[r2SCAN+rVV10] Hf(NMe2)4 adsorbed on GaN(0001), with three Cl for every four top Ga atoms, molecular adsorbate, areal density 0.95 nm⁻² (remark: the gap nearly closes, so it's sensitive to the cell and method; the slab has an unscreened polarization field): shortest adsorbate-surface Hf(ads)···Cl(surf) contact (non-bonded) = 4.26 Å, largest Hf-N bond length change upon adsorption = 0.024 Å